Computed values

HSE06 on r2SCAN+rVV10 geometries predicts that tetragonal (P42/nmc) ZrO₂ doped with 12.5 at.% Ti (cation basis) (Zr₂₈Ti₄O₆₄ SQS supercell, one configuration, matched to the polar phase's (001) plane at +2% biaxial strain, own lowest-energy orientation) (remark: not checked against measurements; the tetragonal cell is distorted, and is tetragonal only on average) has a highest filled level relative to the polar Pca21 film's (aligned at the anions) of -0.04 eV and a lowest empty level relative to the polar Pca21 film's (aligned at the anions) of 0.23 eV.
HSE06 on r2SCAN+rVV10 geometries gives the tetragonal (P42/nmc) phase of Hf₀.₅Zr₀.₅O₂ doped with Ba on 6.25% of cation sites, with 3.12% of the O sites vacant for charge compensation (Hf₁₅Zr₁₅Ba₂O₆₂ SQS supercell, one configuration, matched to the polar phase's (111) plane at 0% biaxial strain, own lowest-energy orientation) (remark: not checked against measurements; the tetragonal cell is distorted, and is tetragonal only on average) a highest filled level relative to the polar Pca21 film's (aligned at the anions) of -0.11 eV and a lowest empty level relative to the polar Pca21 film's (aligned at the anions) of 0.11 eV.
HSE06 on r2SCAN+rVV10 geometries predicts that the tetragonal (P42/nmc) phase of HfO₂ doped with Nd on 6.25% of cation sites, with 1.56% of the O sites vacant for charge compensation (Hf₃₀Nd₂O₆₃ SQS supercell, one configuration, matched to the polar phase's (111) plane at 0% biaxial strain, own lowest-energy orientation) (remark: not checked against measurements; the tetragonal cell is distorted, and is tetragonal only on average; 4f levels left out) has a highest filled level relative to the polar Pca21 film's (aligned at the anions) of -0.03 eV and a lowest empty level relative to the polar Pca21 film's (aligned at the anions) of 0.91 eV.
HSE06 on r2SCAN+rVV10 geometries gives the tetragonal (P42/nmc) phase of ZrO₂ doped with La on 6.25% of cation sites, with 1.56% of the O sites vacant for charge compensation (Zr₃₀La₂O₆₃ SQS supercell, one configuration, matched to the polar phase's (111) plane at -3% biaxial strain, own lowest-energy orientation) (remark: not checked against measurements; the tetragonal cell is distorted, and is tetragonal only on average) a highest filled level relative to the polar Pca21 film's (aligned at the anions) of -0.12 eV and a lowest empty level relative to the polar Pca21 film's (aligned at the anions) of 0.26 eV.